Simulation summary

Formula  System  Theory  Remark  Onset energy of the oxygen K-edge NEXAFS spectrum at the 0.25 Mb level [eV]  O K-edge absorption centroid position in the 528–548 eV window [eV]  Position of the 1st of 3 absorption peaks at the O K edge [eV]  O K-edge absorption peak energy (2nd of 3 peaks) [eV]  O K-edge XAS peak energy E$_{peak}$ (3rd of 3) [eV]
low-density amorphous InGaZnO$_{4}$ (5.24 g/cm³)  O atom (of a hydroxyl; neighbours Zn at 1.95 Å (which has 4 O), Zn at 2.07 Å (4 O), In at 2.35 Å (6 O); H at 0.969 Å; 0.97 Å from the defect) at interstitial H (charge +1; as a hydroxyl; nearest metals Zn at 2.4 Å, Zn at 2.5 Å, In at 2.7 Å, Ga at 3.5 Å and In at 3.6 Å), 1 eV broadening, energy scale calibrated to ZnO's measured peak  r²SCAN with half a core hole  such values missed their lab check; a learned potential made the glass  534.12  539.95  538.4  543.4  546.8